We ran rev-vdW-DF2 on Sn<sub>5</sub>Ge<sub>3</sub>O<sub>8</sub> [P4mm] (+2.4% isotropic strain within the (001) plane) and found that its effective mass of electrons is 0.29 mₑ.
When Lu<sub>2</sub>Pt<sub>3</sub>Pd<sub>3</sub> intermetallic [Pmmm] is calculated with r2SCAN meta-GGA, the R at 589 nm is 50.21 %, the n(589 nm) is 4.729, the extinction coefficient at 589 nm is 2.274 and the extinction coefficient at 193 nm is 2.049.
We ran r2SCAN meta-GGA on Nb2Mo2AgCu3 [P4mm] and found that its N(E) within ~0.2 eV of E<sub>F</sub> is 0.759 states/eV per atom.
When 4H-silicon carbide is calculated with DFT-LDA, the elastic-constant Debye temperature T<sub>D</sub> is 1164 K. Experimentally, it has a Debye temperature of 1300 K (4H, 300 K).
When tin zinc selenide (SnZn<sub>4</sub>Se<sub>5</sub>) [I4/mmm] (pressure: 15 GPa) is calculated with r2SCAN meta-GGA, the unit-cell parameter a is 3.698 angstrom, the unit cell dimension c is 25.80 angstrom, the density is 7.298 g/cm^3, the average nearest-neighbor distance ⟨d<sub>NN</sub>⟩ is 2.522 angstrom, the shortest bond length from Sn to its first coordination sphere is 2.615 angstrom and the longest Sn–neighbour distance in the first coordination sphere is 2.696 angstrom.
We ran r2SCAN+D3(BJ) on Sn<sub>3</sub>SiS<sub>4</sub>Se<sub>4</sub> [P2/m] (in the unit cell of Sn<sub>3</sub>GeS<sub>4</sub>Se<sub>4</sub>) and found that its average nearest-neighbor distance ⟨d<sub>NN</sub>⟩ is 2.531 angstrom and its average distance from the Si site to its 6 nearest neighbors is 2.465 angstrom.
We ran r2SCAN+D3(BJ) on Hf<sub>3</sub>PtS<sub>4</sub>Te<sub>4</sub> [P2/m] (+1% isotropic strain within the (100) plane) and found that its unit-cell parameter a is 6.603 angstrom, its b lattice parameter is 3.785 angstrom, its unit cell dimension c is 12.89 angstrom, its density is 7.063 g/cm^3, its average nearest-neighbor distance ⟨d<sub>NN</sub>⟩ is 2.626 angstrom and its shortest bond length from Te to its first coordination sphere is 2.851 angstrom.
We ran PBEsol+DMFT on strontium rhodium cadmium nitride (Sr<sub>2</sub>RhCdN) [P4/mmm] and found that its largest local d moment surviving at long times in the paramagnet is 0.044 μB, its max. instantaneous d moment is 1.146 μB and its quasiparticle mass enhancement is 1.032.
When tin cobalt nitride (Sn<sub>2</sub>CoN<sub>2</sub>) [I4/mmm] is calculated with r2SCAN meta-GGA (remark: doubtful), the volume is 15 Å³/atom.
We ran r2SCAN meta-GGA on UAsSb [P4/nmm] and found that its net magnetic moment μ is 0.0 μB per atom.
When strontium hafnium ruthenium oxide (Sr<sub>4</sub>Hf<sub>3</sub>RuO<sub>12</sub>) [P4/mmm] is calculated with r2SCAN meta-GGA, the density is 7.267 g/cm^3, the average nearest-neighbor distance ⟨d<sub>NN</sub>⟩ is 2.186 angstrom, the unit-cell parameter a is 4.073 angstrom, the unit cell dimension c is 16.24 angstrom and the average distance from the Sr site to its 12 nearest neighbors is 2.877 angstrom.
We ran BEEF-vdW on tungsten aluminum selenide (WAlSe<sub>4</sub>) [Cmmm] and found that its volume is 23 Å³/atom.
We ran vdW-DF-cx on tantalum iron phosphide (Ta<sub>4</sub>FeP) [P4/mcc] (+1.2% isotropic strain within the (001) plane) and found that its N(E) within ~0.4 eV of E<sub>F</sub> is 0.853 states/eV per atom.
We ran r2SCAN meta-GGA on Ti<sub>2</sub>SiGeO<sub>8</sub> [I-4m2] and found that its density is 4.439 g/cm^3, its average nearest-neighbor distance ⟨d<sub>NN</sub>⟩ is 1.729 angstrom, its unit-cell parameter a is 6.317 angstrom, its unit cell dimension c is 6.084 angstrom and its average distance from the Ti site to its 8 nearest neighbors is 2.111 angstrom.
We ran HSEsol+SOC on B2 LaIn and found that its bulk modulus B is 56 GPa.
When CdZn5STe3Se2 [Pm] is calculated with r2SCAN meta-GGA, the directional harmonic mean hole mass ⟨1/m<sub>h</sub>*⟩⁻¹ is 0.297 mₑ.